First-principles data

PBE0-D3(BJ)/SMD//B3LYP-D4 run on water attack on cluster-modeled InAs (In(OH)2(H2O)-AsH2) with In-As bond rupture in aqueous solution, no further explicit waters, etchant at 1 mol/L, hydrolysis (remark: this method missed its lab check; the metal has fewer neighbors than in many solids, so may react far more easily than its film; the metal may hold too few waters; ωB97M-V's barriers on metals are below measured ones) finished: largest free energy barrier at 25 °C measured from the reactants or any preceding minimum = 101.9 kJ mol⁻¹, per-bond log10 TST rate (rate in s⁻¹) in water alone at T = 25 °C = -5.1
LC-ωPBE-D3(BJ)/SMD//B3LYP-D4 run on the aqueous cleavage of the Si-O bond of Si(CH3)(OH)2-OSiH3 (a cluster model of a low-k organosilicate) by F⁻, 4 further explicit waters, etchant at 1 mol/L, associative path (remark: this method missed its lab check) finished: largest free energy barrier at 25 °C measured from the reactants or any preceding minimum = 70.8 kJ mol⁻¹, log10 of the Eyring rate constant per bond (s⁻¹) at 25 °C and 1 M etchant = 0.4
LC-ωPBE-D3(BJ)/SMD//B3LYP-D4 run on Si–O bond-breaking reaction in aqueous H2F3⁻ etching of strained SiO2, modeled at Si(OH)2-O in the ring cluster Si(OH)2O(SiH2O), 3 further explicit waters, etchant at 1 mol/L, associative path (remark: this method missed its lab check) finished: largest free energy barrier at 25 °C measured from the reactants or any preceding minimum = 30.3 kJ mol⁻¹, log10 of the Eyring rate constant per bond (s⁻¹) at 25 °C and 1 M etchant = 7.5
PBE0-D3(BJ)/SMD//B3LYP-D4 run on reaction of HF with GeH2F–SiH3 (model compound for SiGe) that cleaves the Ge–Si linkage in aqueous solution, 3 further explicit waters, etchant at 1 mol/L, direct path with no adduct (remark: this method missed its lab check; ωB97M-V's barriers for Ge and SiGe are far above those from measured etch rates) finished: largest free energy barrier at 25 °C measured from the reactants or any preceding minimum = 157.1 kJ mol⁻¹, log10 of the Eyring rate constant per bond (s⁻¹) at 25 °C and 1 M etchant = -14.7
r2SCAN-D4/SMD//B3LYP-D4 run on Ge–O bond-breaking reaction in acid hydrolysis of SiGe oxide with H3O⁺(aq), modeled by the Ge(OH)3-OSiH3 cluster, no further explicit waters, etchant at 1 mol/L, associative path (remark: this method missed its lab check; with so few waters the barrier may be far off) finished: largest free energy barrier at 25 °C measured from the reactants or any preceding minimum = 58.6 kJ mol⁻¹, log10 of the Eyring rate constant per bond (s⁻¹) at 25 °C and 1 M etchant = 2.5
ωB97M-V/SMD//B3LYP-D4 run on reaction of HF with Sn(OH)3–OSn(OH)3 (model compound for SnO2) that cleaves the Sn–O linkage in aqueous solution, 6 further explicit waters, etchant at 1 mol/L, a path on which the metal first binds the new group (remark: this method missed its lab check; the vibrations don't confirm a saddle; the metal has fewer neighbors than in many solids, so may react far more easily than its film; the metal may hold too few waters; ωB97M-V's barriers on metals are below measured ones; forms with a further bridge, which can be much lower, were left out) finished: largest free energy barrier at 25 °C measured from the reactants or any preceding minimum = 56.6 kJ mol⁻¹, log10 of the Eyring rate constant per bond (s⁻¹) at 25 °C and 1 M etchant = 2.9
ωB97M-V/C-PCM//B3LYP-D4 run on the aqueous cleavage of the Si-Ge bond of SiH2(GeH3)-GeH3 (a cluster model of SiGe) by HF with H3O⁺, 3 further explicit waters, etchant at 1 mol/L, its parts already together, associative path (remark: this method missed its lab check; ωB97M-V's barriers for Ge and SiGe are far above those from measured etch rates) finished: largest free energy barrier at 25 °C measured from the reactants or any preceding minimum = 161.9 kJ mol⁻¹, log10 of the per-bond transition state theory rate in s⁻¹ at 25 °C with 1 M preformed etchant complex = -15.6
ωB97M-V/C-PCM//B3LYP-D4 run on silicon nitride wet-etch step in which aqueous HF with HCl breaks the Si-N bond of the model cluster Si(OH)F2-NHSiH3, 3 further explicit waters, etchant at 1 mol/L, its parts already together, associative path (remark: this method missed its lab check; ωB97M-V's Si-N barriers are far below those from measured etch rates) finished: largest free energy barrier at 25 °C measured from the reactants or any preceding minimum = 37.2 kJ mol⁻¹, log10 of the per-bond transition state theory rate in s⁻¹ at 25 °C with 1 M preformed etchant complex = 6.3
ωB97M-V/C-PCM//B3LYP-D4 run on the aqueous cleavage of the Si-H bond of Si(SiH3)F2-H (a cluster model of silicon) by OH⁻ with N(CH3)4⁺, 3 further explicit waters, etchant at 1 mol/L, its parts already together, associative path (remark: this method missed its lab check; another path, with a much lower barrier, may be taken instead) finished: largest free energy barrier at 25 °C measured from the reactants or any preceding minimum = 67.5 kJ mol⁻¹, log10 of the per-bond transition state theory rate in s⁻¹ at 25 °C with 1 M preformed etchant complex = 1.0
ωB97M-V/C-PCM//B3LYP-D4 run on aqueous-phase Si–H scission of SiH(OH)2-H by HF, 3 further explicit waters, etchant at 1 mol/L, an alternative to the lowest path found, associative path (remark: this method missed its lab check; a structure keeps a stray imaginary mode) finished: largest free energy barrier at 25 °C measured from the reactants or any preceding minimum = 78.9 kJ mol⁻¹
PBE0-D3(BJ)/SMD//B3LYP-D4 run on Si(OH)3-F + H3O⁺(aq) (acid hydrolysis, Si–F cleavage), no further explicit waters, etchant at 1 mol/L, associative path (remark: this method missed its lab check; with so few waters the barrier may be far off) finished: largest free energy barrier at 25 °C measured from the reactants or any preceding minimum = 137.1 kJ mol⁻¹, log10 of the Eyring rate constant per bond (s⁻¹) at 25 °C and 1 M etchant = -11.2
ωB97M-V/SMD//B3LYP-D4 run on the aqueous cleavage of the Si-Si bond of SiH(SiH3)2-SiH3 (a cluster model of silicon) by OH⁻, 6 further explicit waters, etchant at 1 mol/L, associative path (remark: this method missed its lab check) finished: largest free energy barrier at 25 °C measured from the reactants or any preceding minimum = 59.4 kJ mol⁻¹, log10 of the Eyring rate constant per bond (s⁻¹) at 25 °C and 1 M etchant = 2.4, log10 of the dilute-limit bimolecular TST rate constant per bond in M⁻¹ s⁻¹ at 25 °C = 2.4
ωB97M-V/C-PCM//B3LYP-D4 run on wet-etch step in which aqueous OH⁻ breaks the Si-O bond of the SiO2 cluster model Si(OSiH3)F2-OSiH3, 1 further explicit water, etchant at 1 mol/L, associative path (remark: this method missed its lab check; with so few waters the barrier may be far off) finished: largest free energy barrier at 25 °C measured from the reactants or any preceding minimum = 63.5 kJ mol⁻¹, log10 of the Eyring rate constant per bond (s⁻¹) at 25 °C and 1 M etchant = 1.7
ωB97M-V/SMD//B3LYP-D4 run on SiH2(SiH2)4 + OH⁻ reaction in water (Si-Si cleavage at SiH2-SiH2, ring cluster model of a-Si), 3 further explicit waters, etchant at 1 mol/L, associative path (remark: this method missed its lab check) finished: largest free energy barrier at 25 °C measured from the reactants or any preceding minimum = 53.2 kJ mol⁻¹, log10 of the Eyring rate constant per bond (s⁻¹) at 25 °C and 1 M etchant = 3.5, log10 of the dilute-limit bimolecular TST rate constant per bond in M⁻¹ s⁻¹ at 25 °C = 3.5
r2SCAN-D4/SMD//B3LYP-D4 run on aluminum silicate model compound SiF3-OAl(OH)2(H2O) undergoing Si–O cleavage by HF2⁻ in aqueous medium, 3 further explicit waters, etchant at 1 mol/L, a second alternative to the lowest path found, associative path (remark: this method missed its lab check; the metal has fewer neighbors than in many solids, so may react far more easily than its film; the metal may hold too few waters; forms with a further bridge, which can be much lower, were left out) finished: largest free energy barrier at 25 °C measured from the reactants or any preceding minimum = 51.0 kJ mol⁻¹
PBE0-D3(BJ)/SMD//B3LYP-D4 run on aqueous cleavage of the Si-O bond of Si(CF3)(OH)2-OSiH3 (a cluster model of a low-k film or a silane's monolayer) by water (helped by H3PO4), 3 further explicit waters, etchant at 1 mol/L, associative path (remark: this method missed its lab check) finished: largest free energy barrier at 25 °C measured from the reactants or any preceding minimum = 53.4 kJ mol⁻¹, log10 of the Eyring rate constant per bond (s⁻¹) at 25 °C and 1 M etchant = 3.4
r2SCAN-D4/SMD//B3LYP-D4 run on the aqueous cleavage of the Si-O bond of Si(CH3)2(OH)-OSi(OH)3 (a cluster model of a low-k organosilicate) by HO2⁻ (keeping its O-O bond), 3 further explicit waters, etchant at 1 mol/L, associative path (remark: this method missed its lab check) finished: largest free energy barrier at 25 °C measured from the reactants or any preceding minimum = 70.2 kJ mol⁻¹, log10 of the Eyring rate constant per bond (s⁻¹) at 25 °C and 1 M etchant = 0.5
ωB97M-V/SMD//B3LYP-D4 run on aqueous SiF3-CH2CH2SiH3 + HF2⁻ reaction (Si-C bond broken, SiC or SiCO cluster model), 3 further explicit waters, etchant at 1 mol/L, associative path (remark: this method missed its lab check; B3LYP-D4 and ωB97M-V disagree, so the saddle may be misplaced) finished: largest free energy barrier at 25 °C measured from the reactants or any preceding minimum = 104.9 kJ mol⁻¹, log10 of the Eyring rate constant per bond (s⁻¹) at 25 °C and 1 M etchant = -5.6, log10 of the dilute-limit bimolecular TST rate constant per bond in M⁻¹ s⁻¹ at 25 °C = -5.6
ωB97M-V/SMD//B3LYP-D4 run on breaking of the Si-O bond in SiF3-OH with H2PO4⁻ as the aqueous etching species, 3 further explicit waters, etchant at 1 mol/L, associative path (remark: this method missed its lab check) finished: largest free energy barrier at 25 °C measured from the reactants or any preceding minimum = 43.7 kJ mol⁻¹, log10 of the Eyring rate constant per bond (s⁻¹) at 25 °C and 1 M etchant = 5.1, log10 of the dilute-limit bimolecular TST rate constant per bond in M⁻¹ s⁻¹ at 25 °C = 8.6
LC-ωPBE-D3(BJ)/SMD//B3LYP-D4 run on wet-etch step in which aqueous HF2⁻ breaks the Si-O bond of the SiO2 cluster model SiF3-OSi(OH)3, 6 further explicit waters, etchant at 1 mol/L, associative path (remark: this method missed its lab check) finished: activation free energy at 25 °C (largest rise from the reactants or any earlier minimum, on or off the pathway) = 32.8 kJ mol⁻¹, log10 of the Eyring rate constant per bond (s⁻¹) at 25 °C and 1 M etchant = 7.0
ωB97M-V/C-PCM//B3LYP-D4 run on oxidation by aqueous peracetic acid (PAA) of the Si-H bond in silicon modeled as a SiH2(SiH3)-H cluster, 3 further explicit waters, etchant at 1 mol/L, one-step oxidation (remark: this method missed its lab check) finished: largest free energy barrier at 25 °C measured from the reactants or any preceding minimum = 152.7 kJ mol⁻¹, log10 of the Eyring rate constant per bond (s⁻¹) at 25 °C and 1 M etchant = -14.0
LC-ωPBE-D3(BJ)/SMD//B3LYP-D4 run on the aqueous cleavage of the Si-C bond of Si(OH)3-CH3 (a cluster model of a low-k organosilicate) by HF, 6 further explicit waters, etchant at 1 mol/L, a second alternative to the lowest path found, dissociative path (remark: this method missed its lab check; rough, as a constrained structure stands in for a saddle) finished: largest free energy barrier at 25 °C measured from the reactants or any preceding minimum = 180.5 kJ mol⁻¹
ωB97M-V/SMD//B3LYP-D4 run on H3O⁺-assisted cleavage of the Al–N bond by HF in water for the Al(NH2)2(NH3)-NHAl(NH2)2(NH3) cluster model of AlN, 3 further explicit waters, etchant at 1 mol/L, its parts already together, a path on which the metal first binds the new group (remark: this method missed its lab check; the metal has fewer neighbors than in many solids, so may react far more easily than its film; the metal may hold too few waters; ωB97M-V's barriers on metals are below measured ones; forms with a further bridge, which can be much lower, were left out) finished: largest free energy barrier at 25 °C measured from the reactants or any preceding minimum = 73.0 kJ mol⁻¹, log10 of the per-bond transition state theory rate in s⁻¹ at 25 °C with 1 M preformed etchant complex = 0.0
ωB97M-V/C-PCM//B3LYP-D4 run on the aqueous cleavage of the Hf-O bond of Hf(OH)F2-OHf(OH)3 (a cluster model of HfO2) by HF with H3O⁺, 3 further explicit waters, etchant at 1 mol/L, its parts already together, an alternative to the lowest path found, a path on which the metal first binds the new group (remark: this method missed its lab check; a structure keeps a stray imaginary mode; the metal has fewer neighbors than in many solids, so may react far more easily than its film; the metal may hold too few waters; ωB97M-V's barriers on metals are below measured ones; forms with a further bridge, which can be much lower, were left out) finished: largest free energy barrier at 25 °C measured from the reactants or any preceding minimum = 69.7 kJ mol⁻¹
PBE0-D3(BJ)/SMD//B3LYP-D4 run on wet-chemical oxidation of the Si-Ge bond of the SiGe model cluster SiH3-GeH3 by AcOOH with HF in water, 3 further explicit waters, etchant at 1 mol/L, its parts already together, one-step oxidation (remark: this method missed its lab check; ωB97M-V's barriers for Ge and SiGe are far above those from measured etch rates) finished: largest free energy barrier at 25 °C measured from the reactants or any preceding minimum = 103.6 kJ mol⁻¹, log10 of the per-bond transition state theory rate in s⁻¹ at 25 °C with 1 M preformed etchant complex = -5.4
r2SCAN-D4/SMD//B3LYP-D4 run on Si–N bond cleavage by aqueous H2F3⁻ in the silicon nitride cluster model Si(OH)3-NHSi(OH)3, 3 further explicit waters, etchant at 1 mol/L, associative path (remark: this method missed its lab check; ωB97M-V's Si-N barriers are far below those from measured etch rates) finished: largest free energy barrier at 25 °C measured from the reactants or any preceding minimum = 37.6 kJ mol⁻¹, log10 of the Eyring rate constant per bond (s⁻¹) at 25 °C and 1 M etchant = 6.2
ωB97M-V/SMD//B3LYP-D4 run on aqueous cleavage of the Si-C bond of Si(OH)2F-CH2SiH3 (a cluster model of SiC or SiCO) by water (helped by ethylenediamine), 3 further explicit waters, etchant at 1 mol/L, associative path (remark: this method missed its lab check) finished: largest free energy barrier at 25 °C measured from the reactants or any preceding minimum = 119.1 kJ mol⁻¹, log10 of the Eyring rate constant per bond (s⁻¹) at 25 °C and 1 M etchant = -8.1, log10 of the dilute-limit bimolecular TST rate constant per bond in M⁻¹ s⁻¹ at 25 °C = -8.1
r2SCAN-D4/SMD//B3LYP-D4 run on cleavage of the Si–H bond in the SiGe cluster model SiH(GeH3)(OH)–H by HF in aqueous solution, 3 further explicit waters, etchant at 1 mol/L, associative path (remark: this method missed its lab check) finished: largest free energy barrier at 25 °C measured from the reactants or any preceding minimum = 49.5 kJ mol⁻¹, log10 of the Eyring rate constant per bond (s⁻¹) at 25 °C and 1 M etchant = 4.1
PBE0-D3(BJ)/SMD//B3LYP-D4 run on water attack on cluster-modeled SiO2 (Si(OH)2F-OSiH3) with Si-O bond rupture in aqueous solution, 6 further explicit waters, in pure water, associative path (remark: this method missed its lab check) finished: largest free energy barrier at 25 °C measured from the reactants or any preceding minimum = 48.2 kJ mol⁻¹, per-bond log10 TST rate (rate in s⁻¹) in water alone at T = 25 °C = 4.4
r2SCAN-D4/SMD//B3LYP-D4 run on the aqueous cleavage of the Si-N bond of Si(OH)3-NH2 (a cluster model of silicon nitride) by HF, no further explicit waters, etchant at 1 mol/L, associative path (remark: this method missed its lab check; ωB97M-V's Si-N barriers are far below those from measured etch rates) finished: largest free energy barrier at 25 °C measured from the reactants or any preceding minimum = 21.0 kJ mol⁻¹, log10 of the Eyring rate constant per bond (s⁻¹) at 25 °C and 1 M etchant = 9.1
DLPNO-CCSD(T)/CBS//B3LYP-D4 plus ωB97M-V/SMD solvation run on silicon nitride wet-etch step in which aqueous HF with HCl breaks the Si-N bond of the model cluster Si(NH2)F2-NHSiH3, 3 further explicit waters, etchant at 1 mol/L, its parts already together, associative path (remark: this method missed its lab check; probably overstates the barrier, as another protonated group would leave first; ωB97M-V's Si-N barriers are far below those from measured etch rates) finished: largest free energy barrier at 25 °C measured from the reactants or any preceding minimum = 62.4 kJ mol⁻¹, log10 of the per-bond transition state theory rate in s⁻¹ at 25 °C with 1 M preformed etchant complex = 1.9
LC-ωPBE-D3(BJ)/SMD//B3LYP-D4 run on Si–Si bond-breaking reaction of F⁻ with SiF3-Si(SiH3)2GeH3, a cluster model for SiGe, in water, 3 further explicit waters, etchant at 1 mol/L, associative path (remark: this method missed its lab check; the vibrations don't confirm a saddle) finished: largest free energy barrier at 25 °C measured from the reactants or any preceding minimum = 62.9 kJ mol⁻¹, log10 of the Eyring rate constant per bond (s⁻¹) at 25 °C and 1 M etchant = 1.8